* In5GaN6 [Pmm2], neutral N interstitial, 24-atom cell: DFT (PBE) largest displacement magnitude among host-lattice atoms 0.622 angstrom
* ordered In0.5Ga0.5P0.5Sb0.5 [P3m1], Pb incorporated on the In sublattice, 1 in 9: DFT (PBEsol) substitutional energy 0.98 eV